Computed values

Within HISS, the indium–vacancy pair (In_Si–V_Si) in diamond cubic silicon in Fd-3m (net magnetization 1 μB (q = 0), 2 μB (q = -1)) (remark: it has rearranged away from the named sites; the spin is unsure) is found to have a mass-weighted structural difference ΔQ = (Σ m_i ΔR_i²)^½ between charge states 0 and -1 of 2.15 amu^½ Å and a ΔR_max between charge states 0 and -1 of 0.19 Å.

Within HISS, bismuth at the hafnium position in monoclinic hafnium oxide (net magnetization 0 μB (q = +1), 1 μB (q = 0)) (remark: one charge is never the lowest (negative U)) is found to have a mass-weighted structural difference ΔQ = (Σ m_i ΔR_i²)^½ between charge states +1 and 0 of 1.66 amu^½ Å and a ΔR_max between charge states +1 and 0 of 0.15 Å.

A carbon divacancy (V_C–V_C) in 4H-silicon carbide (both defects at cubic (k) sites of the C sublattice, net magnetic moment 1 μB when the charge is +1 and 0 μB when it is 0) was studied in DD-r²SCAN, where its mass-weighted structural difference ΔQ = (Σ m_i ΔR_i²)^½ between charge states +1 and 0 equals 1.30 amu^½ Å and its ΔR_max between charge states +1 and 0 equals 0.19 Å.

Interstitial iron in alpha-quartz silica in P3221 (spin state with total moment 3 μB for defect charge +1 and 4 μB for defect charge 0, metastable form of the defect at charge 0) was studied in DD-r²SCAN, where its mass-weighted structural difference ΔQ = (Σ m_i ΔR_i²)^½ between charge states +1 and 0 equals 5.04 amu^½ Å and its ΔR_max between charge states +1 and 0 equals 0.53 Å.